Calculations on In2TeS4 in I4/m with r2SCAN yield a unit-cell edge length a of 7.421 angstrom and a unit cell dimension c of 6.797 angstrom.
Calculations on the (110) surface of Y4RuCu3 in P4/mmm (12.0 Å film) with HSE06 (remark: doubtful: it includes the strain energy of another functional's geometry) yield a surface energy σ of 1.26 J/m^2.
Calculations on an In atom occupying a Sn lattice site (In_Sn) in CaLaPt4Sn2 in P-6m2 (1-in-8 replacement) with HISS yield an electronic DOS in a window of about ±0.4 eV centered on the Fermi energy of 0.396 states/eV per atom.
Calculations on an In atom occupying a Hf lattice site (In_Hf) (next to 6 S) in a sheet of Hf2SnS5Se (1-in-6 replacement) with HSE06 (remark: doubtful) yield a work function Φ of 6.98 eV.
Calculations on PdAsS in P2_13 with r2SCAN yield an electronic DOS in a window of about ±0.4 eV centered on the Fermi energy of 0.424 states/eV per atom.
Calculations on Ba2ThS6 (100) in P4_2/nmc (5.5 Å thick film) with HISS yield a VBM depth below vacuum of 5.47 eV.
Calculations on Cd8PS5Te2 in P-42m (distant dopant pair) with LDA yield a highest spin moment of any atom of 0.000 Bohr magnetons.
Calculations on a neutral O interstitial in Co7Ge2Si2 in P3m1 (33-atom cell) with r2SCAN yield an electronic DOS in a window of about ±0.4 eV centered on the Fermi energy of 0.763 states/eV per atom, an electron spin polarization in an energy window around EF of -39.74 %, a M_tot per cell of 15.61 Bohr magnetons and a highest spin moment of any atom of 1.665 Bohr magnetons.
Calculations on the (010) surface of Fe3B in Pnma (16.3 Å film) with HSE06 yield an electronic DOS in a window of about ±0.2 eV centered on the Fermi energy of 0.234 states/eV per atom, an electron spin polarization in an energy window around EF of -13.73 % and a highest spin moment of any atom of 2.990 Bohr magnetons.
Calculations on Ti4Ru2Ir in P-1 with r2SCAN+SOC (remark: doubtful: it includes the strain energy of another functional's geometry) yield a formation energy per atom of -0.79 eV per atom.
Calculations on the (100) surface of V3PtN in C2/m (8.8 Å film) with HSE03 yield a theoretical energy band gap of 0.00 eV.
With r2SCAN, we obtain for a Co atom occupying a Cu lattice site (Co_Cu) in CsNpCuS3 in Cmcm (1-in-6 replacement) an electronic DOS in a window of about ±0.4 eV centered on the Fermi energy of 0.069 states/eV per atom, an electron spin polarization in an energy window around EF of 64.48 %, a M_tot per cell of 20 Bohr magnetons and a highest spin moment of any atom of 3.173 Bohr magnetons.